Simulation summary

DFT (PBEsol) predicts that trigonal NaAlS2 (P3m1) (remark: doubtful) has a hole effective mass (harmonic mean over directions) of 0.898 m_0. rev-vdW-DF2 gives monoclinic Sn4SSe2Te (Pm) a hole effective mass (harmonic mean over directions) of 0.501 m_0. PBE+D3(BJ) gives trigonal CdMgZn2Se2S2 (P3m1) ((4,4) superlattice) a hole effective mass (harmonic mean over directions) of 0.426 m_0. DFT (PBEsol) predicts that tetragonal Sc4AlGaN6 (P4/mmm) ((1,1) superlattice) (remark: doubtful: the gap is so narrow that the bands may be inverted) has a hole effective mass (harmonic mean over directions) of 0.333 m_0. DFT (PBEsol) predicts that Mg6SSe5 (Cm) has a hole effective mass (harmonic mean over directions) of 0.616 m_0. DFT (PBEsol) gives YAlN2 (P3m1) a hole effective mass (harmonic mean over directions) of 1.923 m_0, a Hill-averaged shear modulus GH of 42.27 GPa, a Hill-averaged Young's modulus of 115.0 GPa, a c11 of 199.4 GPa, a c12 of 93.37 GPa and a c13 of 113.6 GPa. DFT (PBE) predicts that InGaAsP (Pmm2) has a hole effective mass (harmonic mean over directions) of 0.069 m_0. PW91 gives wurtzite AlP (P63mc) a hole effective mass (harmonic mean over directions) of 0.443 m_0. optB88-vdW gives triclinic SiGeTeS3 (P1) ((1,1) superlattice) (remark: doubtful) a hole effective mass (harmonic mean over directions) of 1.547 m_0. DFT (PBEsol) predicts that rhombohedral AgTaO3 (R-3c) has a hole effective mass (harmonic mean over directions) of 1.779 m_0. mBJ gives fluorite CeO2 a hole effective mass (harmonic mean over directions) of 1.615 m_0. DFT-LDA gives NaLaTiSnO6 (P4/mmm) (2 + 2 superlattice) (remark: doubtful) a hole effective mass (harmonic mean over directions) of 1.877 m_0. r2SCAN meta-GGA predicts that hexagonal LaTeF (P63mc) has a hole effective mass (harmonic mean over directions) of 0.921 m_0. r2SCAN+rVV10 predicts that hexagonal WMoSe2S2 (P-6m2) ((2,2) superlattice) has a hole effective mass (harmonic mean over directions) of 0.771 m_0, a Hill-averaged shear modulus GH of 38.86 GPa, a Hill-averaged Young's modulus of 94.31 GPa, a c11 of 219.4 GPa, a c12 of 52.00 GPa and a c13 of 10.54 GPa. DFT (PBEsol) gives Ge2SnSiO8 (P1) (2 + 2 superlattice) a hole effective mass (harmonic mean over directions) of 3.526 m_0. DFT (PBE) gives orthorhombic InAlGaN3 (Pmm2) ((2,2) superlattice) a hole effective mass (harmonic mean over directions) of 0.379 m_0. PBE+D3(BJ) gives hexagonal WSeS (P-6m2) ((2,2) superlattice) a hole effective mass (harmonic mean over directions) of 0.712 m_0 and a maximum zone-centre vibrational frequency of the computational cell of 423.9 cm-1. r2SCAN+D4 predicts that tetragonal Mg4SSeTe2 (P4mm) (remark: doubtful) has a hole effective mass (harmonic mean over directions) of 0.619 m_0. r2SCAN meta-GGA gives monoclinic Sn4TeSeS6 (C2) ((2,2) superlattice) (remark: doubtful) a hole effective mass (harmonic mean over directions) of 2.330 m_0. DFT (PBEsol) gives monoclinic GaAlO3 (Cm) a hole effective mass (harmonic mean over directions) of 3.780 m_0. DFT (PBE) predicts that tetragonal MgGeAsP (P-4) ((2,2) superlattice) has a hole effective mass (harmonic mean over directions) of 0.183 m_0. DFT (PBE) predicts that orthorhombic ZnHgS2 (Pmn21) has a hole effective mass (harmonic mean over directions) of 0.241 m_0. MS2 gives trigonal HgPbMg2Se4 (P3m1) ((1,1) superlattice) a hole effective mass (harmonic mean over directions) of 0.304 m_0. r2SCAN meta-GGA gives CsSnIBr2 (P4/mmm) a hole effective mass (harmonic mean over directions) of 0.056 m_0. DFT (PBE) predicts that triclinic PdPtAs4 (P-1) ((1,1) superlattice) has a hole effective mass (harmonic mean over directions) of 0.771 m_0, a Hill-averaged shear modulus GH of 42.78 GPa, a Hill-averaged Young's modulus of 109.0 GPa, a maximum zone-centre vibrational frequency of the computational cell of 268.8 cm-1, a Poisson's ratio νH in the Hill approximation of 0.274 and a polycrystalline longitudinal elastic wave velocity vl of 4.141 km s⁻¹. PW91 gives trigonal InBN2 (P3m1) a hole effective mass (harmonic mean over directions) of 0.330 m_0 and a maximum zone-centre vibrational frequency of the computational cell of 1120 cm-1. DFT (PBEsol) gives monoclinic AlInGaP3 (Pm) ((1,1) superlattice) a hole effective mass (harmonic mean over directions) of 0.236 m_0. DFT (PBEsol) predicts that tetragonal Ba2TeSe (P4/nmm) ((4,4) superlattice) has a hole effective mass (harmonic mean over directions) of 0.379 m_0. r2SCAN meta-GGA predicts that rhombohedral Li2TaNbO6 (R3) ((2,2) superlattice) has a hole effective mass (harmonic mean over directions) of 2.052 m_0. r2SCAN meta-GGA gives monoclinic CsLuSeS (P21/m) ((2,2) superlattice) a hole effective mass (harmonic mean over directions) of 0.510 m_0. SCAN predicts that tetragonal MgCdGe2As4 (I-4) ((1,1) superlattice) has a hole effective mass (harmonic mean over directions) of 0.116 m_0. DFT-LDA gives orthorhombic SiGeS4 (Pbcm) ((2,2) superlattice) a hole effective mass (harmonic mean over directions) of 1.357 m_0.